Formula; Space group; Functional; Plasma frequency ω_p [eV]; Root mean square (RMS) electron velocity on the Fermi surface [×10⁵ m/s]; Product of electrical resistivity ρ and carrier mean free path λ [×10⁻¹⁶ Ω m²]; Smallest principal plasma frequency [eV]; Highest plasma frequency ω_p in any direction [eV]; Product of resistivity and electron mean free path along the most favourable axis [×10⁻¹⁶ Ω m²]
Cr2MnGeN; Pmm2; r²SCAN; 2.26; 2.42; 26.5; 1.95; 2.42; 24.8